Computed values

Task: estimate the PET-MAD-S 1.6 (machine-learned potential) result for Ba1 Ir4 Sr3 Ta4 (space group No. 107).
Answer: shear modulus (Hill average) 31.52 GPa, Young's modulus (Hill average) 79.42 GPa, highest zone-centre vibration of the computed cell 219.2 cm⁻¹, energy of mixing from SrTaIr and BaTaIr in the P4/nmm structure 6.954 meV/atom, Poisson's ratio (Hill average) 0.260 and longitudinal speed of sound in a polycrystal 3.125 km/s

Task: estimate the HSE12s result for the (10-10) surface of RuB (ruthenium monoboride) (space group No. 194) (7.4 Å thick film).
Answer: work function 5.03 eV